PbC8Bi [Pmmm, no. 47] by r2SCAN+rVV10 (remark: the magnetic order is undecided) => total magnetic moment per atom 0.0 μB/atom
Cu2FeVO4 [P21/m] by r2SCAN+U => total magnetic moment per atom 0.0 μB/atom
Ti2MoB4 [Pmm2, no. 25] by r2SCAN => total magnetic moment per atom 0.0 μB/atom
Cs2FeSiO4 [Pc, no. 7] by r2SCAN+U => total magnetic moment per atom 0.0 μB/atom
LiMnF3 [R3, no. 146] by r2SCAN => total magnetic moment per atom 0.5 μB/atom
Mn2VO6 [Pbcn] by r2SCAN+U => total magnetic moment per atom 0.8 μB/atom
Hf2Fe17 [R-3m, no. 166] by r2SCAN => total magnetic moment per atom 2.2 μB/atom
MnRhPt2 [P4/mmm, no. 123] by r2SCAN => total magnetic moment per atom 0.0 μB/atom
Nd(OH)3·H2O [Pnma, no. 62] by PBEsol (remark: 4f moments left out) => total magnetic moment per atom 0.0 μB/atom
Ba2OICl [C2/m, no. 12] by r2SCAN+rVV10 => total magnetic moment per atom 0.0 μB/atom
NaMnFeF7 [Imma] by r2SCAN+U => total magnetic moment per atom 0.1 μB/atom
K3Au2O4 [Cmcm, no. 63] by r2SCAN => total magnetic moment per atom 0.0 μB/atom
MgH2 [P63/mmc, no. 194] by r2SCAN => total magnetic moment per atom 0.0 μB/atom
Sr2FeAlO5 [Ima2, no. 46] by r2SCAN+U => total magnetic moment per atom 0.0 μB/atom
Rb3Lu3Te2S4 [P-3m1, no. 164] by r2SCAN+rVV10 => total magnetic moment per atom 0.0 μB/atom
SrMnRuGe2 [P4/nmm] by r2SCAN => total magnetic moment per atom 0.0 μB/atom
Rb2SiF6 [Fm-3m, no. 225] by r2SCAN+rVV10 => total magnetic moment per atom 0.0 μB/atom
LiCaVO4 [I-4, no. 82] by r2SCAN => total magnetic moment per atom 0.0 μB/atom
Hf4B2O11 [P1, no. 1] by PBE => total magnetic moment per atom 0.0 μB/atom
Ti2Fe2H [Pmma, no. 51] by r2SCAN => total magnetic moment per atom 0.3 μB/atom
P4O9 [R-3, no. 148] by r2SCAN+D4 => total magnetic moment per atom 0.0 μB/atom
Zn2(NH2)P [Cm, no. 8] by r2SCAN => total magnetic moment per atom 0.0 μB/atom
YTe2 [P4/nmm, no. 129] by r2SCAN => total magnetic moment per atom 0.0 μB/atom
CsCuSO4 [F-43m] by r2SCAN => total magnetic moment per atom 0.0 μB/atom